Calculated properties

* CdSrBaAs2 (Cmc2_1, no. 36), (100) facet, slab thickness = 9.0 Å: r²SCAN+D4 valence band maximum below the vacuum level 3.71 eV
* W4NbS8Se2 (Cm, no. 8), neutral vacancy on the S sublattice (site 1 of 8), 30-atom host supercell: DFT-r2SCAN average DOS within approximately ±0.4 eV of the Fermi level 0.279 states/eV per atom
* Cd4S3Te (Cm, no. 8): DFT-HSE06 theoretical largest gap near E_F 1.291 eV, theoretical energy of the lowest unoccupied state relative to the highest occupied state 1.291 eV
* MnV2Br6 (C2/m, no. 12): DFT-r2SCAN (remark: not the ground state) maximum local spin moment 4.619 μB
* NiPtSi2 (P2_1/m, no. 11): SevenNet-0 (machine-learned potential) G_Hill 39.72 GPa, E_VRH 110.4 GPa, ν_H 0.389, polycrystalline longitudinal sound velocity 4.857 km/s, polycrystalline shear wave velocity 2.068 km/s, Debye characteristic temperature from elastic data 289.8 K
* Hg2CuBSe3S (P1, no. 1): PET-MAD-S 1.6+D3(BJ) (machine-learned potential) mean atomic volume 21.3 A^3/atom
* D019 Ir3W, (0001) facet, slab thickness = 8.8 Å: optB88-vdW average DOS within approximately ±0.2 eV of the Fermi level 0.785 states/eV per atom
* Zr3Au (P4/mmm): r²SCAN+SOC average DOS within approximately ±0.4 eV of the Fermi level 0.796 states/eV per atom
* SnZnO2 (P-1), neutral Sn interstitial, 32-atom cell, from the pure elements: DFT (LDA) (remark: doubtful: it includes the strain energy of another functional's geometry) E_form 1.14 eV
* PdMoTi2 (Fm-3m, no. 225), (110) facet, slab thickness = 11.0 Å: r²SCAN+SOC vacuum work function 4.45 eV
* Ni2PdPt2Fe5 (P4/mmm, no. 123), (110) facet, slab thickness = 7.4 Å: DFT-PBEsol avg. NN distance r_NN 2.473 Å, slab thickness between the outermost nuclei 5.763 Å, minimum nearest-neighbour distance 2.360 Å
* In4Au4Te3Se5 (P1, no. 1): GAM formation energy -0.28 eV per atom
* PdCu (R-3m), (11-20) surface, 9.4 Å film: DFT-HSE06 (remark: doubtful) average DOS within approximately ±0.2 eV of the Fermi level 0.217 states/eV per atom
* Al3Ag4 (R-3m, no. 166), (11-20) facet, slab thickness = 7.2 Å: SCAN+rVV10 (remark: doubtful: it includes the strain energy of another functional's geometry) E_surf 1.26 J/m^2
* A15 Nb3Ge (Pm-3n), Sc substituting for Ge, 25% Sc: SCAN+rVV10 average DOS within approximately ±0.4 eV of the Fermi level 0.842 states/eV per atom
* CoBaO2 (P3_121, no. 152), (10-10) facet, slab thickness = 6.6 Å: DFT-r2SCAN net magnetic moment μ 0.75 μB per atom
* Mg4RuRhIrAu (P2/m): DFT-r2SCAN average distance between Rh and its 8 nearest neighbours 2.706 Å, average distance between Ru and its 8 nearest neighbours 2.705 Å
* Sc4AsSe4 (I4/m), (110) surface, 12.0 Å film: DFT-r2SCAN theoretical band gap 0.00 eV
* InPd2 (C2/m, no. 12), (110) facet, slab thickness = 11.1 Å: DFT-r2SCAN E_surf 1.47 J/m^2
* Au7Pd2Ca3 (C2/m, no. 12), (100) facet, slab thickness = 13.5 Å: DFT-r2SCAN avg. NN distance r_NN 2.817 Å, slab thickness between the outermost nuclei 11.91 Å, minimum nearest-neighbour distance 2.629 Å
* Al3GaSb4 (I-42m, no. 121), neutral Sb-on-Ga antisite, 32-atom host supercell: DFT-r2SCAN average outward movement of the atoms coordinating the defect site 0.259 Å, largest displacement of a host atom 0.263 Å
* Ge2Se3 (R-3m, no. 166), substitutional Sb impurity at the Se site (6-fold site), 1 out of 21: vdW-DF3-opt2 (remark: doubtful: it includes the strain energy of another functional's geometry) substitution energy E_sub 0.72 eV
* VMoNb2S8 (P-6m2, no. 187), substitutional Br impurity at the S site (site 2 of 4), 1 out of 24: HSE06+D3(BJ) average DOS within approximately ±0.4 eV of the Fermi level 0.224 states/eV per atom, electron spin polarization in an energy window around E_F -35.97 %, net spin magnetization integrated over the cell 7.801 μB, maximum local spin moment 1.076 μB
* chalcopyrite ZnSiAs2 (I-42d): DFT-PBEsol G_Hill 44.20 GPa, E_VRH 110.9 GPa, elastic stiffness coefficient c11 116.3 GPa, elastic stiffness coefficient c12 53.48 GPa, elastic stiffness coefficient c13 56.04 GPa, elastic stiffness coefficient c33 113.4 GPa
* Pt2YLa (Amm2, no. 38), (010) facet, slab thickness = 7.6 Å: DFT-HSE06 theoretical band gap 0.00 eV
* Ni3Pt3Ge4 (Amm2, no. 38), neutral vacancy on the Ni sublattice (9-fold site), 30-atom host supercell: DFT-HSE06 average DOS within approximately ±0.4 eV of the Fermi level 0.300 states/eV per atom
* NiRh4La2As3 (C222, no. 21), substitutional Pb impurity at the As site (4-fold site), 1 out of 9: AM05 average DOS within approximately ±0.4 eV of the Fermi level 0.852 states/eV per atom, net spin magnetization integrated over the cell 0.001 μB, maximum local spin moment 0.001 μB
* MgSbSe2Br (C2/m, no. 12), (100) facet, slab thickness = 13.0 Å: HISS+SOC theoretical band gap 1.87 eV
* BiTe2Br4 (P-1, no. 2), substitutional I impurity at the Te site (site 2 of 2), 1 out of 8: r²SCAN+D3(BJ) substitution energy E_sub 0.09 eV
* Mo2TiWS8 (P3m1, no. 156), substitutional Cr impurity at the Mo site (site 1 of 2), 1 out of 6: r²SCAN-L average DOS within approximately ±0.4 eV of the Fermi level 0.154 states/eV per atom
* AlGaIn2Te4 (I-42m, no. 121), (100) facet, slab thickness = 4.1 Å: DFT-r2SCAN theoretical band gap 0.78 eV
* MnB2GeO6 (R-3, no. 148), substitutional Si impurity at the B site, 1 out of 8: DFT-r2SCAN a 4.679 Å, unit-cell edge length c 15.08 Å, doped-site bond distance d_avg, averaged over the 3 nearest neighbours 1.675 Å, relative change in volume per atom 4.022 %